Calculated properties

With r2SCAN meta-GGA, we obtain for Co4SiP3 in Pm a G of 128 GPa and an E of 320 GPa.

With r2SCAN meta-GGA, we obtain for AlMoO3 in P-31m a net magnetization of 0.00 μ_B/atom.

With r2SCAN meta-GGA, we obtain for Cu5S2Cl3(40-1) in Cm a surface energy of 0.14 J/m^2.

With r2SCAN meta-GGA, we obtain for KUS3 in Cmcm a bulk modulus K of 36 GPa.

Calculations on CoSn in P6/mmm with r2SCAN meta-GGA yield a maximum local magnetic moment of 1.11 μB, a volume magnetization μ_0M of 0.00 T, an absolute value of the spin polarization at E_F of 0.00 % and a FM stabilisation energy against the most favourable competing order of -26.6 meV per magnetic atom.

With r²SCAN, at 300 K with vibrations, we obtain for YAgO2 in P2_1/c a phonon-corrected volume V at 300 K from the r2SCAN meta-GGA of 14.61 Å3/atom.

Calculations on Gd2ZrO5 in Cmcm with r2SCAN meta-GGA yield a D_calc of 6.23 g/cm3, an energy above the convex hull of competing phases of 54 meV/atom and an atomization energy per atom of 7.20 eV/atom.

With r2SCAN meta-GGA, we obtain for BeAl10O16 in R3m an average volume per atom of 8.8 Å3/atom.

With Boltzmann equation in r²SCAN+rVV10, we obtain for RaCd2Sb2 in Pnma (temperature: 300) a r2SCAN BTE lattice thermal conductivity at 300 K, averaged over x, y and z of 0.82 W/m-K, a lattice thermal conductivity along the least conductive direction at 300 K (BTE, r2SCAN) of 0.59 W/m-K, a ratio of largest to smallest principal lattice thermal conductivity at 300 K from the phonon Boltzmann equation at the r²SCAN level of 1.98, a mean ratio of phonon line width to phonon frequency at 300 K (DFT-BTE, r2SCAN) of 3.23 % and a fraction of the phonon thermal conductivity carried by interband tunneling at 300 K (r2SCAN BTE) of 14.46 %.

Calculations on Pd3Zn4(001) in Immm with r2SCAN meta-GGA yield a surface energy of 1.07 J/m^2.

Calculations on Tl3IO6 in R3 with r2SCAN meta-GGA yield a bulk modulus K of 30 GPa.

With r2SCAN meta-GGA, we obtain for HfP2O7 in P2_12_12_1 a high-frequency dielectric constant ε_∞ of 2.68, a frequency of the softest optical mode at the Brillouin-zone center of 25 cm-1 and a highest optical phonon frequency for q → 0 including the nonanalytic term of 1292 cm-1.

With HSE06 hybrid DFT, we obtain for Li3Al2(AsO4)3 in Ia-3d a calculated energy gap of 5.66 eV.

With first-order quasi-harmonic phonons in HSE06 (with r²SCAN's k-mesh correction), we obtain for GaAl3N4 in P-43m a HSE06 equilibrium volume at 300 K with phonon contributions of 10.73 Å3/atom, a degree of cancellation of the positive part of the thermal expansion by negative-γ phonon modes at 300 K with the HSE06 hybrid functional of 3 %, a linear thermal expansion coefficient along the a axis at 300 K (HSE06) of 3.1 ppm/°C, a thermal expansion coefficient along the b axis at 300 K (HSE06) of 3.1 ppm/°C, a HSE06 α_c at 300 K of 3.1 ppm/°C and a minimum linear thermal expansion coefficient over all directions at 300 K (HSE06) of 3.1 ppm/°C.

With r2SCAN meta-GGA, we obtain for ordered Sc0.5In1.5Ga3O6N in P3m1 a D_calc of 6.23 g/cm3, an energy above the convex hull of competing phases of 18 meV/atom and an atomization energy per atom of 4.94 eV/atom.

Calculations on TlCuCd2Sb2Se2S4 in I-42m with r2SCAN meta-GGA yield a G of 14 GPa and an E of 35 GPa.